Calculated properties

Ta4NbB6 (space group Cmmm); DFT (r2SCAN); theoretical density 12.47 g cm⁻³; energy relative to competing phases 0 meV atom⁻¹; energy of cohesion 7.71 eV atom⁻¹; electronic density of states at the Fermi level N(E_F) 0.23 per eV per atom
monoclinic ordered CuTe₀.₅Se₁.₅ (space group Cc); r2SCAN's bands fitted to HSE06's (with spin-orbit coupling); E_CBM − E_VBM of the bands used (HSE06+SOC) 1.26 eV
tetragonal ordered Mg₀.₅Hg₀.₅S (space group P-4m2); r2SCAN+rVV10; r2SCAN-BTE κ_l ∥ a at 300 K 2.83 W/m-K; b-axis κ_l at T = 300 K obtained by solving the BTE with the r²SCAN functional 2.83 W/m-K; lattice thermal conductivity along [001] at 300 K obtained by solving the BTE with r2SCAN force constants 1.22 W/m-K; phonon mean free path at 50% cumulative lattice thermal conductivity at 300 K (BTE, r2SCAN) 8.4 nm; lattice contribution to the thermal conductivity at 300 K (directional average, single isotope per element, r2SCAN + BTE) 2.32 W/m-K; four-phonon scattering fraction for heat-carrying modes at 300 K from the Boltzmann transport equation with r2SCAN 32.2 %
monoclinic Ba₂SrMoO₆ (space group P2₁/c), (001) slab; DFT (r2SCAN); surface energy per unit area 0.81 J/m^2
SrPtZn3Ge (space group P-6m2); DFT (r2SCAN); formation enthalpy -0.36 eV atom⁻¹
cubic ScHf₃ (space group Pm-3m); DFT (r2SCAN); theoretical density 10.61 g cm⁻³; energy relative to competing phases 112 meV atom⁻¹; energy of cohesion 5.67 eV atom⁻¹; electronic density of states at the Fermi level N(E_F) 1.61 per eV per atom
spinel ZnIn₂S₄, temperature: 900, bands: hse06, carriers: holes, doping: 19; AMSET without the carriers' screening of phonons (r2SCAN's bands fitted to HSE06's, with spin-orbit coupling); p-type carrier mobility at 900 K computed with AMSET 1 cm²/Vs; second-best-axis μ_p at 900 K computed with AMSET 1 cm²/Vs; polar optical phonon (POP) fraction of intrinsic hole scattering at 900 K 94 %; inverse hole lifetime due to polar phonons in the impurity-free crystal at 900 K 475.3 per ps; AMSET-calculated mobility at 900 K for a hole concentration of 10¹⁹ cm⁻³ 1 cm²/Vs; AMSET electrical conductivity at 900 K for a hole concentration of 10¹⁹ cm⁻³ 2 S/cm
monoclinic LaTaN₃ (space group P2₁/c); DFT (r2SCAN); r2SCAN-BTE κ_l ∥ a at 300 K 5.57 W/m-K; b-axis κ_l at T = 300 K obtained by solving the BTE with the r²SCAN functional 4.67 W/m-K; lattice thermal conductivity along [001] at 300 K obtained by solving the BTE with r2SCAN force constants 6.76 W/m-K; phonon mean free path at 50% cumulative lattice thermal conductivity at 300 K (BTE, r2SCAN) 23.8 nm; lattice contribution to the thermal conductivity at 300 K (directional average, single isotope per element, r2SCAN + BTE) 5.38 W/m-K; four-phonon scattering fraction for heat-carrying modes at 300 K from the Boltzmann transport equation with r2SCAN 6.9 %
rutile RuO₂; DFT (r2SCAN); net spin moment 0.00 μB/atom
SrSc4O6 (space group Cmcm); DFT (r2SCAN); formation enthalpy -3.43 eV atom⁻¹
Ag2In2Te3S (space group C2); AMSET without the carriers' screening of phonons (r2SCAN's bands fitted to HSE06's, with spin-orbit coupling); p-type carrier mobility at 600 K computed with AMSET 24 cm²/Vs; AMSET-calculated p-type power factor maximized over carrier concentration at 600 K 12.2 μW/(cm K²); p-type Seebeck coefficient S (10¹⁹ cm⁻³, 600 K, AMSET) 371 uV/K; p-type zT_max at 600 K for an assumed κ_lat 0.49; second-best-axis μ_p at 600 K computed with AMSET 20 cm²/Vs; inverse hole lifetime due to polar phonons in the impurity-free crystal at 600 K 101.4 per ps
orthorhombic Ca₂PbO₄ (space group Pbam); DFT (r2SCAN); shear elastic modulus 59 GPa; elastic modulus 152 GPa
cubic Cd₂Zn (space group Fm-3m), (110) slab; DFT (r2SCAN); WF 4.08 eV
monoclinic LiCrP₂O₇ (space group C2); r2SCAN+U, with HSE06's ε∞; maximum zone-center phonon frequency with LO-TO splitting 1281 1/cm
ScHf2Sb (space group Cmcm); DFT (r2SCAN); average volume per atom 22.3 Å³/atom
orthorhombic Ta₃Ru₄Cu (space group Pmmm), (001) slab; DFT (r2SCAN); surface energy per unit area 2.45 J/m^2
orthorhombic Ca₃CdO₄ (space group Cmmm); DFT (r2SCAN); electronic contribution to the dielectric constant from r2SCAN 3.88
Ni3Sn-type Ti₃In; DFT (r2SCAN); theoretical band-gap energy 0.00 eV
monoclinic ZnTeO₄ (space group P2/c), temperature: 300, grain: 20, mass of: Zn, mass: 127.6; Boltzmann equation in PET-MAD, on a structure that the potential relaxed and DFT didn't, with Zn's mass set to 127.6; direction-averaged lattice thermal conductivity κ_lat at 300 K from the phonon BTE with a machine learning potential and one element's atomic mass altered 5.31 W/m-K; lattice thermal conductivity along the most conductive direction at 300 K from the Boltzmann transport equation (machine-learned potential, atomic mass of one element changed) 6.94 W/m-K; Boltzmann-transport lattice thermal conductivity κ_l along the poorest-conducting direction at 300 K from a machine-learned force field after mass substitution on one element 4.31 W/m-K; lattice thermal conductivity anisotropy ratio κ_max/κ_min at 300 K (BTE, machine-learned potential, one element's mass changed) 1.61; average isotopically pure lattice thermal conductivity at 300 K (BTE, machine-learning potential, atomic mass of one element changed) 5.43 W/m-K; average fractional linewidth Γ/ω at T = 300 K from the ML-potential phonon BTE with a fictitious mass for one atomic species 1.58 %
triclinic Ni₇PdSi₈ (space group P-1), (10-1) slab, no spin; DFT (r2SCAN); surface energy per unit area 1.82 J/m^2
L12 VRh₃; DFT (r2SCAN); theoretical density 11.11 g cm⁻³; energy relative to competing phases 9 meV atom⁻¹; energy of cohesion 5.66 eV atom⁻¹; electronic density of states at the Fermi level N(E_F) 0.52 per eV per atom
Pd5Se2 (space group C2/c); DFT (PBEsol); electrical resistivity at 300 K 97.2 micro-ohm cm
ZrGeO4 (space group I41/a); DFT (r2SCAN); r2SCAN-BTE κ_l ∥ a at 300 K 15.12 W/m-K; b-axis κ_l at T = 300 K obtained by solving the BTE with the r²SCAN functional 15.12 W/m-K; lattice thermal conductivity along [001] at 300 K obtained by solving the BTE with r2SCAN force constants 9.52 W/m-K; phonon mean free path at 50% cumulative lattice thermal conductivity at 300 K (BTE, r2SCAN) 33.4 nm; lattice contribution to the thermal conductivity at 300 K (directional average, single isotope per element, r2SCAN + BTE) 13.55 W/m-K; four-phonon scattering fraction for heat-carrying modes at 300 K from the Boltzmann transport equation with r2SCAN 2.0 %
BiO2 (space group C2/c); r2SCAN+rVV10; net spin moment 0.00 μB/atom